Pb adatom on a free-standing h-BN monolayer with a 21.8° 5-7 grain boundary with N-N bonds, where it lands from above by r²SCAN+rVV10 → Q<sub>B</sub>(Pb) 1.16 e, Pb magnetic moment (Hirshfeld) 0.00 μ_B, M<sub>tot</sub> 0.0 μ_B, d<sub>min</sub>(Pb–N) 2.15 angstrom